Computed values

CsRbAu2 [Amm2, orthorhombic] was studied in PET-OMat-S (machine-learned potential), where its bulk modulus equals 12 GPa.
Within r2SCAN+rVV10, Ge substituting for Si in Sc2Co3Si [P63/mmc] (1 in 6) is found to have a near-Fermi-level density of states (DOS, window half-width ≈ 0.4 eV) of 0.943 states/eV per atom.
Within PBEsol+DMFT, a neutral vacancy on the O sublattice (site 7 of 8) in CaLa3Fe4O12 [Pm, monoclinic] (40-atom cell) is found to have a long-time d-shell moment in the paramagnet (maximum over sites) of 4.618 Bohr magnetons and a largest instantaneous d-shell moment m_inst of 4.652 Bohr magnetons.
Within SevenNet-0 (machine-learned potential), the (11-20) surface of Zr4SnPN2 [P-6m2] (8.3 Å film) is found to have a surface energy σ of 1.37 J/m².
Within r²SCAN, substitutional Cd on the Al site in Sc2RuAl3 [P6_3/mmc, hexagonal] (5.56% Cd) is found to have a length of lattice vector a of 5.283 Å, a cell length c of 8.575 Å, a mean distance between the dopant and its 6 nearest neighbours of 2.707 Å and a ΔV_atom/V_atom of 0.807 %.
Mg4HgSeTe4 [I-4, tetragonal] was studied in GGA-PBEsol, where its bulk modulus equals 39 GPa.
A (101)-oriented slab of Y3Rh2Sn (about 10 Å thick (on the ordered crystal's own axes), with Co for the outermost Rh) was studied in GGA-PBEsol, where its near-Fermi-level density of states (DOS, window half-width ≈ 0.2 eV) equals 0.686 states/eV per atom.
CsAcS2 [R3m] was studied in r2SCAN+rVV10 (remark: doubtful), where its direction-averaged hole mass m_h (harmonic mean) equals 1.172 mₑ.
the Na2BaSiSe4 (100) surface [I-42m, tetragonal] (7.4 Å film) was studied in HSE12s, where its EA equals 3.31 eV.
A sheet of In7GaSe8 [Cm] (2 layers) was studied in r2SCAN+D3(BJ), where its mean nearest-neighbour distance equals 2.594 Å, its thickness d from the bottommost to the topmost atom equals 13.85 Å and its average layer spacing d_avg equals 8.410 Å.
An ultrathin sheet of SnPt3S8 [P2/m, monoclinic] (2 layers) was studied in HLE17, where its IP equals 7.67 eV.
the BaPtPdAl2 (110) surface [Cmme, orthorhombic] (4.5 Å film) was studied in r²SCAN, where its work function φ equals 2.43 eV.
the PbGe2F6 (010) surface [C2/m, monoclinic] (6.9 Å film) was studied in GGA-PBEsol (remark: doubtful: the cells may differ in a second way, such as a distortion that only some of them made, so their differences needn't come from the stated change), where its IP equals 6.86 eV.
Within revTPSS, the NaAlSe2 (110) surface [I-42d, tetragonal] (11.7 Å film) is found to have an IP of 5.65 eV.
The (010) surface of SrMgZn2F8 [Cmmm] (10.6 Å film) was studied in GGA-PBEsol, where its EA equals 3.18 eV.
Within HSE, a neutral Au vacancy (site 1 of 5) in TiAu9 [C2/m] (30-atom cell) is found to have a near-Fermi-level density of states (DOS, window half-width ≈ 0.4 eV) of 0.354 states/eV per atom.
A neutral vacancy on the Se sublattice (site 2 of 4) in PtSeTe [P3m1, trigonal] (36-atom cell) was studied in r2SCAN+rVV10, where its near-Fermi-level density of states (DOS, window half-width ≈ 0.4 eV) equals 0.370 states/eV per atom.
Cu substituting for Ge (site 1 of 2) in IrPd3Ge2Si2 [Pm] (1 in 8) was studied in HSE, where its near-Fermi-level density of states (DOS, window half-width ≈ 0.4 eV) equals 0.202 states/eV per atom.
Within HSE, the monoclinic aluminum niobate (110) surface (10.7 Å film) is found to have an IP of 8.13 eV.
Hf2Ti3N4 [P-3m1] was studied in r²SCAN, where its length of lattice vector a equals 3.098 Å and its cell length c equals 12.42 Å.
Within LDA, the (010) surface of MgCN2 [Pnma] (8.1 Å film) is found to have an IP of 5.62 eV.
Within SevenNet-0 (machine-learned potential), HfTi3Cr2Si4 [Amm2] is found to have a ΔE_f of -0.69 eV/atom.
quaternary Heusler CrFeCoGa [F-43m, cubic] was studied in r2SCAN-L (remark: doubtful), where its near-Fermi-level density of states (DOS, window half-width ≈ 0.4 eV) equals 0.651 states/eV per atom, its spin polarisation in the vicinity of the Fermi level equals 64.27 % and its largest single-site spin moment (m_max) equals 2.215 Bohr magnetons.
Substitutional B on the C site in HfRu3C [Pm-3m, cubic] (1 in 8) was studied in r²SCAN, where its length of lattice vector a equals 4.063 Å, its mean distance between the dopant and its 6 nearest neighbours equals 2.059 Å and its ΔV_atom/V_atom equals 0.275 %.
Within HSE12s, the YScRhPt (110) surface [P4mm, tetragonal] (7.0 Å film) is found to have a work function φ of 3.61 eV.
An ultrathin sheet of TiPtSe4 [C2/m, monoclinic] (3 layers) was studied in SOGGA, where its EA equals 4.80 eV.
the BaFeN3 (010) surface [C2/m, monoclinic] (4.4 Å film) was studied in HSE, where its IP equals 2.93 eV.
Within r²SCAN, titanium disulfide (TiS2) [I4_1/amd, tetragonal] is found to have a length of lattice vector a of 6.944 Å and a cell length c of 9.780 Å.
Within TM, the In2AsSb (110) surface [Pmc2_1, orthorhombic] (3.9 Å film) (remark: doubtful: it includes the strain energy of another functional's geometry) is found to have a surface energy σ of 0.42 J/m².
Within HSE03, a (100) film of W2Pt4Ni3 (about 8 Å thick (on the ordered crystal's own axes), with Pd for the outermost Ni) is found to have a near-Fermi-level density of states (DOS, window half-width ≈ 0.2 eV) of 0.522 states/eV per atom.
Within HSE06+D3(BJ), UO2Br [Cmcm, orthorhombic] is found to have a largest single-site spin moment (m_max) of 0.867 Bohr magnetons.
ZrTiN [Pmn2_1, orthorhombic] was studied in GGA-PBEsol, where its elastic-constant Debye temperature T_D equals 570.3 K.